1. ZrTiSn in P4/nmm: r²SCAN Fermi-level DOS projected onto Zr 4d orbitals (per eV per Zr atom) 0.75, Fermi-level DOS projected onto Ti 3d orbitals (per eV per Ti atom) 0.70, Fermi-level DOS projected onto Sn 5s orbitals (per eV per Sn atom) 0.003, Fermi-level DOS projected onto Sn 5p orbitals (per eV per Sn atom) 0.080